First-principles data

Compound	Symmetry	Case	Method	Vacuum work function [eV]
rhombohedral Ni₂TiHf	R-3m	(11-20) slab, d_slab = 8.3 Å	r²SCAN+rVV10	4.01